Computed values

| compound | space group | system | functional | maximum power factor per unit relaxation time (PF/τ) at 300 K [×10¹⁰ W/(m K² s)] | maximum power factor per unit relaxation time (PF/τ) at 600 K [×10¹⁰ W/(m K² s)] | maximum power factor per unit relaxation time (PF/τ) at 900 K [×10¹⁰ W/(m K² s)] |
|---|---|---|---|---|---|---|
| TlNbOBr$_4$ | C2, #5 | valence-band holes | r2SCAN with spin–orbit coupling | 5.2 | 16 | 26 |
| scheelite-type silver periodate | - | electrons in the conduction band | HSE06 with spin–orbit coupling | 2.6 | 7.0 | 12 |